Simulation summary

CaSi/SiGe(110) interface
functional: r²SCAN with HSE06 band edges
Schottky barrier Φn: 0.766 eV
Schottky barrier Φp: 0.268 eV

tetragonal ZnGa2Se4(100)/hexagonal InN(10-10) interface
functional: r²SCAN+rVV10 with HSE06 band edges
valence band lineup (ZnGa2Se4 measured from InN): -0.186 eV
conduction band lineup (ZnGa2Se4 measured from InN): 1.56 eV

P4/nmm LaSF(001) on I-42d ZnGeAs2(100)
functional: r²SCAN+rVV10 with HSE06 band edges
valence band lineup (LaSF measured from ZnGeAs2): -2.44 eV
conduction band lineup (LaSF measured from ZnGeAs2): -1.11 eV

P21/c MoO2(100) on Pnma TaVO5(100), fit 2
functional: r²SCAN+rVV10
smallest cross-interface atomic separation: 2.05 Å
dipole-induced potential shift at the interface: -1.49 eV

P63/mmc YSF(0001) on P63/mmc WS2(0001)
functional: r²SCAN+rVV10 with HSE06 band edges
valence band lineup (YSF measured from WS2): -0.913 eV
conduction band lineup (YSF measured from WS2): 1.12 eV

cubic Dy2O3(110)/cubic CdS(110) interface
functional: r²SCAN+rVV10 with HSE06 band edges
remark: 4f levels left out
valence band lineup (Dy2O3 measured from CdS): -0.878 eV
conduction band lineup (Dy2O3 measured from CdS): 2.50 eV

film of body-centered tetragonal In(101) on rhombohedral PtTe(0001)
functional: r²SCAN+rVV10
work of interfacial separation: 0.671 J/m2
smallest cross-interface atomic separation: 3.17 Å
CPD: -0.810 eV

Y0.8Al0.2O1.5/GaN insulator-semiconductor interface
functional: r²SCAN with hybrid band edges
remark: a learned potential made the glass; this method failed a lab check: barrier for electrons
electron barrier height: 1.85 eV

monolayer WS2 stacked on monolayer MoSSe
functional: r²SCAN+rVV10 with HSE06 band edges
remark: this method failed a lab check: barrier for holes
valence band lineup (MoSSe measured from WS2): 0.244 eV

film of hexagonal CdS(0001)A on rhombohedral RbTmS2(0001), coincidence cell 3
functional: r²SCAN+rVV10
work of interfacial separation: 0.522 J/m2
smallest cross-interface atomic separation: 2.60 Å
dipole-induced potential shift at the interface: 2.92 eV

interface between Co(0001) and Ga2O3(100) (β-gallia type)
functional: r²SCAN+rVV10 with HSE06 band edges
Schottky barrier Φn: 0.617 eV

SrSnO3/SrHf0.25Sn0.75O3 heterojunction, pseudomorphic on Sr0.5Pb0.5HfO3(001)
functional: a dielectric-dependent hybrid with spin–orbit coupling
valence band lineup (SrSnO3 measured from SrHf0.25Sn0.75O3): -0.00306 eV
theoretical bandgap of SrSnO3: 4.06 eV
theoretical bandgap of SrHf0.25Sn0.75O3: 5.12 eV

film of rutile CoF2(101) on TiO2(101) [P42/mnm]
functional: r²SCAN+rVV10
work of interfacial separation: 2.27 J/m2
smallest cross-interface atomic separation: 2.02 Å
dipole-induced potential shift at the interface: 0.401 eV

film of tetragonal BaO2(001) on monoclinic BiVO4(010)
functional: r²SCAN+rVV10
work of interfacial separation: 0.662 J/m2
smallest cross-interface atomic separation: 2.79 Å
dipole-induced potential shift at the interface: -0.810 eV

monoclinic NbSe3(001)/zinc-blende AlSb(110) contact
functional: r²SCAN+rVV10 with HSE06 band edges
remark: this method failed a lab check: a barrier's change between two metals on one substrate
Schottky barrier Φn: 0.934 eV
Schottky barrier Φp: 0.620 eV

monolayer antimonene stacked on monolayer MoTeSe
functional: r²SCAN+rVV10 with HSE06 band edges
remark: this method failed a lab check: barrier for holes
valence band lineup (MoTeSe measured from antimonene): -0.786 eV